DFT results

NbZr2Hf4N7 (C2/m, No. 12) (-1.5% axial strain in the [001] direction) was studied in MACE-MPA-0 (machine-learned potential), where its atomic volume equals 11.7 Å3/atom.
Within PBE+D3(BJ), VBiSe4 (P-6m2, No. 187) is found to have an atomic volume of 23.0 Å3/atom.